formula  symmetry  functional  remark  result
PbCd3S2Te2  P3m1  r2SCAN  -  directionally averaged hole effective mass (harmonic mean) 0.363 m₀
La4N2O3  C2/m  r2SCAN+D3(BJ)-ATM  doubtful  directionally averaged hole effective mass (harmonic mean) 1.360 m₀
Pb6S5Se  C2/m, monoclinic  optB88-vdW  doubtful  directionally averaged hole effective mass (harmonic mean) 0.138 m₀
Y2OH4  R-3m, rhombohedral  r2SCAN+D3(BJ)  -  directionally averaged hole effective mass (harmonic mean) 0.132 m₀
PbCd4Se5  Imm2, orthorhombic  GAM  -  directionally averaged hole effective mass (harmonic mean) 2.239 m₀
Cd2HgBeS4  Pmm2, orthorhombic  PBEsol  doubtful  directionally averaged hole effective mass (harmonic mean) 0.351 m₀
Cs2H2SSe  Pm, monoclinic  rSCAN  -  directionally averaged hole effective mass (harmonic mean) 1.093 m₀
RbMg4Bi3  P4/mmm  PBEsol  -  directionally averaged hole effective mass (harmonic mean) 0.372 m₀; G_VRH 10.53 GPa; E_Hill 27.24 GPa; elastic stiffness constant C11 55.36 GPa; elastic stiffness constant C12 8.66 GPa
VInSbF6  P3  rVV10  doubtful  directionally averaged hole effective mass (harmonic mean) 6.837 m₀
Au3AsS4  Pmn21, orthorhombic  r2SCAN-L  doubtful: the gap is so narrow that the bands may be inverted  directionally averaged hole effective mass (harmonic mean) 0.436 m₀
TiSiC2  P-4m2  mBJ  -  directionally averaged hole effective mass (harmonic mean) 0.869 m₀
Be2Zn2Te3Se  C2, monoclinic  HLE16  -  directionally averaged hole effective mass (harmonic mean) 0.385 m₀